First-principles data

1. melt-quenched amorphous Ta-Si (40 at.% Si, balance Ta): r2SCAN (remark: a learned potential made the glass; this method failed its lab check) total thermal conductivity κ at 300 K 4.23 W/mK, κel(300 K) 3.80 W/mK, vibrational thermal conductivity at 300 K 0.42 W/mK
2. a-Mo0.59Nb0.25Ti0.16: r2SCAN (remark: a learned potential made the glass; some cells are partly ordered; this method failed its lab check) total thermal conductivity κ at 300 K 7.39 W/mK, κel(300 K) 6.61 W/mK, vibrational thermal conductivity at 300 K 0.79 W/mK
3. amorphous W60B20N20: r2SCAN (remark: a learned potential made the glass; this method failed its lab check) total thermal conductivity κ at 300 K 4.17 W/mK, κel(300 K) 3.64 W/mK, vibrational thermal conductivity at 300 K 0.52 W/mK
4. a-Mg0.7Cu0.24Ag0.06: r2SCAN (remark: a learned potential made the glass; this method failed its lab check) total thermal conductivity κ at 300 K 10.6 W/mK, κel(300 K) 10.0 W/mK, vibrational thermal conductivity at 300 K 0.56 W/mK